Calculated properties

Compound  Symmetry  Case  Method  Remark  Result
luzonite-type Ga3AlAs4  -  nickel-on-aluminum substitution, an ordered alloy  HSE  -  distance from the Ni atom to its nearest neighbour, As (charge 0) 2.37 Å; displacement of the Ni atom from the lattice site (charge 0) 0.02 Å; distance from the Ni atom to its nearest neighbour, As (charge -1) 2.37 Å; displacement of the Ni atom from the lattice site (charge -1) 0.14 Å; distance from the Ni atom to its nearest neighbour, As (charge -2) 2.35 Å; displacement of the Ni atom from the lattice site (charge -2) 0.01 Å
In-Ga-Zn oxide (amorphous, 1:1:2 metal atomic ratio)  -  Zn atom (bonded to 4 O; 3.22 Å from the defect) at an O vacancy with one H 3.1 Å away (charge -1; as H on metal; the missing O was bonded to 1 In, 1 Ga and 2 Zn; the metals nearest to the vacant site are In at 1.7 Å, In at 2.1 Å, Zn at 2.2 Å, Ga at 2.7 Å and Zn at 3.2 Å)  r²SCAN  not checked against measurements; a learned potential made the glass; metals trap two of the electrons, and in HSE06 such forms are almost never as stable as charge +1; includes a lasting rearrangement of the glass; without the cell's charged background, about 0.2 eV higher per unit of positive charge; with the core hole its sign may differ  initial-state Zn 1s binding-energy shift (relative to its element's mean in the defect-free film) -0.20 eV; initial-state Zn 1s binding-energy shift (relative to the same atom without the defect) -0.05 eV
clean Al(111)  -  ordered monolayer of the phosphonic acid C11H25O4P (R-PO(OH)2 → RPO3H* + ½ H2, R = 11-hydroxyundecyl), 4.84 molecules per nm², 1 per cell  rev-vdW-DF2  not checked against measurements  work function of the uncoated surface 4.32 eV
MgZn7Se8  F-43m, No. 216  platinum-on-magnesium substitution, an ordered alloy  DD-RSH-CAM  -  highest stable charge 1 e
clean Mo(110)  -  band of the twist of CH2 bonded to C and three Mo (mixed with the rock of CH3 bonded to C; antisymmetric deformation of CH3 bonded to C; one mode per cell) at the reacting site before the step Et* + H* → C2H6 (earlier: C2H6 dissociates at a bond to H), 1.1 nm² cell  r²SCAN+rVV10  -  share of the named motion in the band 55 %
Si vacancy near the interface in a HfO2/SiO2/Si0.75Ge0.25(001) stack, Si0.75Ge0.25 strained to Si  -  7.3 Å into the Si0.75Ge0.25 from interface 4, the lower (001) face of Si0.75Ge0.25 against SiO2, at a site bonded to 1 Ge + 3 Si  HSE  one site in one model; a nearby site is lower; a lower state of another sort isn't counted; includes a wider rearrangement of the stack; not converged with the cell's size; this method missed its lab check  transition level above valence band of Si0.75Ge0.25 (-1/-2) 0.54 eV; transition level below conduction band of Si0.75Ge0.25 (-1/-2) 0.37 eV; transition level above valence band of amorphous HfO2 (-1/-2) 4.02 eV; transition level below conduction band of amorphous HfO2 (-1/-2) 1.54 eV; transition level above valence band of amorphous SiO2 (-1/-2) 4.59 eV; transition level below conduction band of amorphous SiO2 (-1/-2) 2.89 eV
gas-phase reaction HfCpCl3 + Si(OH)3(Si(OH)3) → Hf(Si(OH)3)Cl3 + Si(OH)3(cyclo[CHCHCHCHCH])  -  second reactant: a molecular model of an oxygen vacancy, which is an Si-Si bond; surface modeled: silica  ωB97M-V on a saddle from the learned potential OrbMol-v2  not checked against measurements; DFT didn't confirm this saddle  transition-state electronic energy relative to the separated reactants (singlet path, step 1 of 2) 149.0 kJ/mol; transition-state electronic energy relative to the separated reactants (singlet path, step 2 of 2) 129.0 kJ/mol
aqueous conversion of [Hf(C8H4O4)(OH)2(H2O)3] (distorted pentagonal bipyramidal, singlet, ligand bound by 2 carboxyl O) to [Hf(C8H5O4)(OH)3(H2O)2] (octahedral, singlet, ligand bound by 1 carboxyl O, protonated at carboxyl O)  -  balanced by liquid water; ligand, in any protonation state: phthalate  LC-ωPBE-D3(BJ)/SMD//B3LYP-D4 with no outer waters  not checked against measurements  standard Gibbs energy change at 25 °C -3.4 kJ/mol
single F adatom on clean NiAl(110)  -  -  transition-state theory on RPBE with r²SCAN+rVV10's prefactor  the same calculation in r2SCAN+rVV10 missed its lab check on barriers  rate per path of hopping in the second easiest direction (25 °C) 2e-07 s⁻¹; rate per path of hopping in the second easiest direction (100 °C) 0.0013 s⁻¹; rate per path of hopping in the second easiest direction (250 °C) 30 s⁻¹; rate per path of hopping in the second easiest direction (400 °C) 7800 s⁻¹
dissociative electron ionization of gas-phase CoCl2(thf) in which the charge goes to the released oxolane, with neutral CoCl2 and 2 outgoing electrons  -  thf: tetrahydrofuran  PBE0-D3(BJ)//ωB97X-D3(BJ)  not checked against measurements  thermochemical threshold energy at 0 K 10.04 eV
(-111)-oriented monoclinic HfO2 after surface hydroxylation (2.3 × 10¹⁴ terminal and 2.3 × 10¹⁴ bridging OH groups/cm²)  -  C atom (in C8H19N2OW; bonded to N and 3 C; one of 2 alike) of the adsorbed product of the step O-W(NtBu)2(NMe2)* + H2O → O-W(NtBu)2(OH)* + HNMe2 (earlier: W(NtBu)2(NMe2)2 binds at O-H and loses NMe2 as HNMe2), coverage 0.76 per nm²  HSE06 ΔSCF on r²SCAN+rVV10 geometries  not checked against measurements; the product may have lower forms  core-level C 1s binding-energy shift (relative to C bonded to N and 3 C in gaseous W(NtBu)2(NMe2)2) -0.01 eV
GeS2 in the amorphous state  -  reaction S-S + H2O → S-OH + H-S of one molecule with one S-S bond, at one 2.06 Å bond picked for a low transition state, with the attacked S bonded to 1 S and 1 Ge, and the leaving S to 1 S and 1 Ge at an angle of 100° to the bond, at the transition state  r²SCAN+rVV10  a learned potential made the glass; other bonds change too; the highest of 2 saddles  Bader charge of the attacked S -0.11 e; Bader charge of the leaving S -0.79 e; Bader charge of the molecule's O -1.13 e; Bader charge of the transferred H 0.59 e
GaAs  F-43m  Sb on As's site at the Ga core of the 30° Shockley partial, Burgers vector 1/6⟨112⟩, line along ⟨110⟩, glide plane (111), core structure: glide set, with its core atoms paired along the line, one defect per 16.0 Å of line  HSE06 on r²SCAN geometries  the same calculation in r2SCAN missed its lab check in Si  binding energy to the dislocation (positive if they attract, Fermi level 0.42 eV above the valence band) 0.24 eV; binding energy to the dislocation (positive if they attract, Fermi level 1.27 eV above the valence band) 0.24 eV
bimolecular gas-phase abstraction step F + Al(CH3)3 → Al(CH2)(CH3)2 + HF  -  -  ωB97M-V//ωB97X-D3(BJ)  -  reaction enthalpy at 298 K -150.0 kJ/mol; Gibbs energy of reaction at 100 °C and 1 bar -159.1 kJ/mol; Gibbs energy of reaction at 200 °C and 1 bar -162.1 kJ/mol; Gibbs energy of reaction at 300 °C and 1 bar -165.2 kJ/mol; Gibbs energy of reaction at 400 °C and 1 bar -168.4 kJ/mol
fluorinated wurtzite ZnO(10-10), with 11.9 F per nm²  -  surface O atom (bonded to 2 Zn, and to Ti of the adsorbate; 1.6 Å below the adsorbate-free surface's top heavy atom) beside reacted TiCl4 (split into Cl3Ti (on F, O and Zn) and Cl (on Zn)), coverage 0.75 per nm²  r²SCAN ΔSCF on r²SCAN+rVV10 geometries  its lab check passed, but had no case like this; the surface is metastable, as it has a lower form; other products may be lower  core-level O 1s binding energy (from the vacuum level of the adsorbate-free surface, calibrated to one measured line) 537.88 eV; core-level O 1s binding-energy shift (relative to the substrate's own line) 0.71 eV; initial-state part of the O 1s shift (relative to the substrate's own line) 0.70 eV; final-state (screening) part of the O 1s shift (relative to the substrate's own line) 0.01 eV
stack of two WSSe monolayers with opposing dipoles (S-W-Se/Se-W-S) in the AbA BcB arrangement  -  at -2% biaxial strain, sites lettered from the bottom, anions in capitals  rev-vdW-DF2  not checked against measurements  valence band maximum relative to the vacuum above -5.947 eV; conduction band minimum relative to the vacuum above -4.516 eV